First-principles data

Crystal; Symmetry; lab value; Theory; Remark; Bulk modulus [GPa]
C1 N2 Zn1; R-3m, no. 166; -; PET-OMat-S (machine-learned potential); -; 100
As2 Ga2 In1 N1; Imm2, no. 44; -; PET-OMAD-S (machine-learned potential); -; 81
Hg2 S1 Se1 Te2 Zn2; Cmm2, no. 35; -; PET-OMAD-S (machine-learned potential); -; 51
Al1 Ca1 Ga1 S4; P4/nbm, no. 125; -; PET-OMAD-S (machine-learned potential); -; 40
ordered Hf0.5Ti0.5Au; P4mm, no. 99; -; PET-MAD-S 1.6 (machine-learned potential); -; 134
Cs1 Pb1 Sb1; P63mc, no. 186; -; GGA-PBEsol; -; 20
Ba1 Ca1 S8 W2; I-4, no. 82; -; SevenNet-0+D3(BJ) (machine-learned potential); -; 40
Lu1 Rb1 Te2; R-3m, no. 166; -; PET-OMAD-S+D3(BJ) (machine-learned potential); -; 33
Ge7S2Se2Te3; C2/m; -; PET-OMAD-S (machine-learned potential); -; 51
Al1 Ga1 Zn1; F-43m, no. 216; -; HSE; -; 64
AgIn3Sb2Te2; P-4m2; -; optB88-vdW; -; 36
zincblende InN; -; InN (wurtzite, P63mc): bulk modulus 144 GPa (X-ray diffraction); r²SCAN; -; 140
Ba1 O6 Ra1 Sn1 Zr1; F-43m, no. 216; -; DFT-LDA; -; 170
Al1 Mn1 Sn1; I4mm, no. 107; -; GGA-PBEsol; -; 137
In2Al5Sb7; R3m; -; r²SCAN; -; 52
Ca3 S2 Se1; P-3m1, no. 164; -; GGA-PBEsol; -; 58
Ac1 Lu1 Te3; Cmcm, no. 63; -; GGA-PBEsol; -; 51
WMoRu2; Pmmm; -; GGA-PBEsol; -; 316
Gd1 Mn3 Ti2; P4/mmm, no. 123; -; r²SCAN; "not the ground state; doubtful"; 64
B2 La1 Ni1; Amm2, no. 38; -; HSE; -; 119
Bi2 Ca1 S4; C2/m, no. 12; -; GGA-PBEsol; -; 30
Ca1 Cd1 Ga1 Sr1; F-43m, no. 216; -; HSEsol; -; 35
Cu2 Ga1 In1 S3 Se1; Cm, no. 8; -; GGA-PBEsol; -; 78
Pt1 Se3 Te1 Zr1; P3m1, no. 156; -; rVV10; -; 39